Calculated properties

- NiAs-type AlAs [P63/mmc], -2% biaxial strain in the (0001) plane: HSE06 calculated bandgap 0.00 eV [measured: unstrained AlAs (F-43m): band gap = 2.16 eV (approximate)]